First-principles data

crystal; case; method; remark; E_b,F (positive if bound) w.r.t. interstitial F 4.5 Å into amorphous Si₃N₄ at E_F = E_V(Si) [eV]
an N vacancy with added F near the interface of Si3N4 on Si(001); 2.1 Å into the amorphous Si3N4 from interface 1; r2SCAN; "one site in one model; a lower state of another sort isn't counted; includes a wider rearrangement of the stack; the defect moves or rebonds away from this site; not checked against measurements"; 4.45